Computed values

SrMg10Ag2 [#69] was studied in r2SCAN, where its states at the Fermi level per eV per atom of its element (Sr 4d) equals 1.81 and its states at the Fermi level per eV per atom of its element (Ag 4d) equals 0.051. Ca2Ag2In [#71] was studied in r2SCAN, where its states at the Fermi level per eV per atom of its element (Ca 3d) equals 0.35, its states at the Fermi level per eV per atom of its element (Ag 4d) equals 0.040, its states at the Fermi level per eV per atom of its element (In 5s) equals 0.030 and its states at the Fermi level per eV per atom of its element (In 5p) equals 0.86. Within r2SCAN, LaAuAl [#62] is found to have a states at the Fermi level per eV per atom of its element (La 5d) of 1.08, a states at the Fermi level per eV per atom of its element (La 4f) of 0.13, a states at the Fermi level per eV per atom of its element (Au 5d) of 0.12 and a states at the Fermi level per eV per atom of its element (Al 3p) of 0.83. Within r2SCAN+rVV10, TaTe4 [P4/ncc] is found to have a states at the Fermi level per eV per atom of its element (Ta 5d) of 0.20, a states at the Fermi level per eV per atom of its element (Te 5s) of 0.011 and a states at the Fermi level per eV per atom of its element (Te 5p) of 0.12. Mg2PtAg [Pmmm] was studied in r2SCAN, where its states at the Fermi level per eV per atom of its element (Pt 5d) equals 0.23 and its states at the Fermi level per eV per atom of its element (Ag 4d) equals 0.030. Within r2SCAN, Hf6RhZn5 [#71] is found to have a states at the Fermi level per eV per atom of its element (Hf 5d) of 0.67, a states at the Fermi level per eV per atom of its element (Rh 4d) of 0.98 and a states at the Fermi level per eV per atom of its element (Zn 3d) of 0.011. Within r2SCAN, YCoIr [Imma] is found to have a states at the Fermi level per eV per atom of its element (Y 4d) of 0.27, a states at the Fermi level per eV per atom of its element (Co 3d) of 0.82 and a states at the Fermi level per eV per atom of its element (Ir 5d) of 0.44. Within r2SCAN, Y7Pd3 [#186] is found to have a states at the Fermi level per eV per atom of its element (Y 4d) of 1.24 and a states at the Fermi level per eV per atom of its element (Pd 4d) of 0.15. Er2MgGe2 [#127] was studied in r2SCAN, where its states at the Fermi level per eV per atom of its element (Er 5d) equals 0.42, its states at the Fermi level per eV per atom of its element (Ge 4s) equals 0.003 and its states at the Fermi level per eV per atom of its element (Ge 4p) equals 0.13. Within r2SCAN+U, Sr6Ca2Mn3Fe5O24 [P2] is found to have a states at the Fermi level per eV per atom of its element (Sr 4d) of 0.004, a states at the Fermi level per eV per atom of its element (Ca 3d) of 0.004, a states at the Fermi level per eV per atom of its element (Mn 3d) of 0.065, a states at the Fermi level per eV per atom of its element (Fe 3d) of 0.13 and a states at the Fermi level per eV per atom of its element (O 2p) of 0.14. CoNi6Zn3 [#11] was studied in r2SCAN, where its states at the Fermi level per eV per atom of its element (Co 3d) equals 1.00, its states at the Fermi level per eV per atom of its element (Ni 3d) equals 0.76 and its states at the Fermi level per eV per atom of its element (Zn 3d) equals 0.014. Th4Ge3N2 [C2/m] was studied in r2SCAN, where its states at the Fermi level per eV per atom of its element (Th 6d) equals 0.13, its states at the Fermi level per eV per atom of its element (Th 5f) equals 0.043, its states at the Fermi level per eV per atom of its element (Ge 4s) equals 0.006, its states at the Fermi level per eV per atom of its element (Ge 4p) equals 0.078 and its states at the Fermi level per eV per atom of its element (N 2p) equals 0.013.